Computed values

second transition state for aqueous H2O2 (O-O bond retained) cleaving the In-O bond of the In2O3 model cluster In(OH)2(H2O)-OIn(OH)2(H2O), 3 further explicit waters, etchant at 1 mol/L, a path on which the metal first binds the new group; at this point: In-O breaks | ωB97M-V/SMD//B3LYP-D4 | Wiberg bond index (WBI) for the In-O bond to the departing group 0.09 | IAO atomic charge at the In centre 1.56 e | leaving-oxygen IAO charge -0.91 e
first transition state (TS1) along the pathway by which H2SO4 breaks the In–O bond of In(OH)2(H2O)-OIn(OH)2(H2O) (a cluster representing In2O3) in water, 3 further explicit waters, etchant at 1 mol/L, its parts already together, a path on which the metal first binds the new group; at this point: In-O forms | ωB97M-V/SMD//B3LYP-D4 | In-O Wiberg bond order (forming bond) 0.13